{"formula": "SiH2OC(CH3)(CHC(CH3)(O)) adsorbed on the Mo(110) surface", "xc": "rev-vdW-DF2", "minimum bond length from adsorbed-species carbon to surface molybdenum [Å]": 2.22, "minimum bond length from adsorbed-species oxygen to surface molybdenum [Å]": 2.11, "minimum bond length from adsorbed-species silicon to surface molybdenum [Å]": 2.55, "minimum bond length from adsorbed-species hydrogen to surface molybdenum [Å]": 1.89, "maximum C–C bond distance in the adsorbate [Å]": 1.51, "length of the longest C-O bond within the adsorbed species [Å]": 1.47}